{"formula": "Cu2BeGeO4", "sg": "P42/mcm", "xc": "the learned potential PET-MAD, at its own relaxed structure and not DFT's", "volume in a learned potential, at its own relaxed structure [Å³ per atom]": 11.28, "formation energy in a learned potential, at its own relaxed structures [eV per atom]": -1.529, "energy above rivals in a learned potential, at its own relaxed structures [meV per atom]": 93}
{"formula": "monoclinic lanthanum yttrium oxide La4Y2O9", "sg": "C2/m", "xc": "DFT-r2SCAN", "energy of formation [eV per atom]": -3.73}
{"formula": "rhombohedral intermetallic CrRu4Ga2Al", "sg": "R-3m", "xc": "DFT-r2SCAN", "volume [Å³ per atom]": 13.4}
{"formula": "WMn2", "sg": "P63/mmc", "xc": "DFT-r2SCAN", "net moment [μB per atom]": 0.00}
{"formula": "triclinic iron niobium oxide FeNb2O7", "sg": "P-1", "xc": "r²SCAN+U+rVV10", "theoretical least direct gap [eV]": 2.63}
{"formula": "monoclinic copper magnesium nickel oxide CuMgNiO3", "sg": "Cm", "xc": "r²SCAN+U", "shear modulus [GPa]": 85, "Young's modulus [GPa]": 219}
{"formula": "perovskite-type Rh3HoB", "xc": "DFT-r2SCAN", "shear modulus [GPa]": 95.7, "Young's modulus [GPa]": 247}
{"formula": "trigonal intermetallic FeHgSn2", "sg": "P-3m1", "xc": "DFT-r2SCAN", "net moment [μB per atom]": 0.00}
{"formula": "Mn3GeB", "sg": "Pm-3m", "xc": "DFT-r2SCAN", "largest atomic moment [μB]": 3.25, "magnetisation [T]": 1.79, "size of the spin polarisation at Fermi level [%]": 6, "lead of parallel spins over the best other order [meV per magnetic atom]": 93}
{"formula": "Na4PdPtTe4", "sg": "Pmc21", "xc": "r²SCAN+rVV10", "bulk modulus [GPa]": 30}
{"formula": "MgHfMn2", "sg": "P1", "xc": "DFT-r2SCAN", "net moment [μB per atom]": 0.00}
{"formula": "cubic intermetallic Re3Al", "sg": "Pm-3n", "case": "(211) slab", "xc": "DFT-PBEsol", "work function [eV]": 4.81}
{"formula": "hexagonal copper iron indium oxide CuFeIn2O5", "sg": "P-6m2", "xc": "r²SCAN+U+rVV10", "volume [Å³ per atom]": 12.6}
{"formula": "trigonal titanium fluoride TiF2", "sg": "P-31m", "xc": "r²SCAN+U", "theoretical band gap [eV]": 1.54}
{"formula": "monoclinic manganese fluoride MnF3", "sg": "C2/c", "case": "element: Mn", "xc": "r²SCAN+U+V (U and V by linear response)", "band gap by r2SCAN+U+V [eV]": 2.50}
{"formula": "cubic HfRb2TeO6", "sg": "Fm-3m", "xc": "r²SCAN+rVV10", "net moment [μB per atom]": 0.00}
{"formula": "orthorhombic MnGeO4", "sg": "Pmma", "case": "start: r²SCAN", "xc": "spin-polarised G0W0 from r²SCAN", "margin from the conduction edge up to the lowest empty d level by G0W0 from r2SCAN [eV]": 0.00}
{"formula": "HfTi7", "sg": "P-6m2", "case": "(21-32) surface", "xc": "DFT-r2SCAN", "surface energy [J/m²]": 2.23}
{"formula": "rhombohedral yttrium rhenium iron boride YReFe2B2", "sg": "R-3m", "xc": "r²SCAN, under hydrostatic pressure", "bulk modulus under hydrostatic pressure [GPa]": 162}
{"formula": "NaSbO3", "sg": "Ima2", "xc": "DD-RSH-CAM with spin-orbit coupling", "theoretical band gap [eV]": 6.12, "experiment": "NaSbO3 (ilmenite, R-3): band gap = 3.6 eV"}
{"formula": "triclinic mercury thorium selenide HgThSe4", "sg": "P-1", "xc": "r²SCAN+rVV10", "theoretical band gap [eV]": 1.68}
{"formula": "tetragonal manganese iron sulfide Mn2FeS3", "sg": "P4/nmm", "xc": "DFT-r2SCAN", "largest atomic moment [μB]": 4.25, "magnetisation [T]": 0.00, "size of the spin polarisation at Fermi level [%]": 0.00, "lead of parallel spins over the best other order [meV per magnetic atom]": -112}
{"formula": "monoclinic FeBrCl2", "sg": "C2/c", "xc": "r²SCAN+U+rVV10", "energy of formation [eV per atom]": -0.85}
{"formula": "monoclinic niobium vanadium oxide Nb2VO5", "sg": "C2/m", "xc": "r²SCAN+U", "net moment [μB per atom]": 0.00}
{"formula": "monoclinic tantalum gold germanide Ta2Au2Ge", "sg": "P21/m", "xc": "DFT-r2SCAN", "volume [Å³ per atom]": 17.1}
{"formula": "trigonal intermetallic TaFeAl2", "sg": "P3m1", "xc": "DFT-r2SCAN", "volume [Å³ per atom]": 14.5}
{"formula": "BaMg2Sb2", "sg": "P-3m1", "xc": "HSEsol", "energy of formation [eV per atom]": -0.93}
{"formula": "triclinic Mo3BN5", "sg": "P1", "xc": "DFT-r2SCAN", "net moment [μB per atom]": 0.03}
{"formula": "Re3HSe4", "sg": "P-1", "xc": "r²SCAN+rVV10", "bulk modulus [GPa]": 36}
{"formula": "rhombohedral Ge2TaO6", "sg": "R-3", "xc": "DFT-r2SCAN", "density [g/cm³]": 6.37, "energy above competing phases [meV/atom]": 80, "cohesive energy [eV/atom]": 5.82}
{"formula": "orthorhombic TcLaO2N", "sg": "Pnma", "xc": "DFT-HSE06", "net moment [μB per atom]": 0.00}
{"formula": "orthorhombic manganese aluminum silicide Mn4AlSi3", "sg": "Cmcm", "xc": "DFT-r2SCAN", "theoretical band gap [eV]": 0.00}